Simulation summary

We ran LDA on r²SCAN+rVV10 geometries on an antipolar o-ZrO2 (011) film (Pbca, freestanding, 8 cation layers thick) (3 adsorbed H2O per face per 74 Å² surface unit cell, indices based on a 10.1 × 5.3 × 5.1 Å unit cell) (remark: not checked against measurements; sensitive to the arrangement of H) and found that its abs. face-to-face vacuum-level offset is 0.03 eV.